[HSEsol] PtSeTe, sheet, two layers, parallel, Te over Se (remark: doubtful): electron affinity = 5.22 eV